Calculations on MnCrNbTe4 in Cm with r2SCAN yield a shear modulus of 26.7 GPa, a Young's modulus of 66.7 GPa, a Poisson ratio of 0.25, a density of 6.62 g/cm³, a hydrostatic bulk modulus of 44.5 GPa and a universal anisotropy index of 0.42.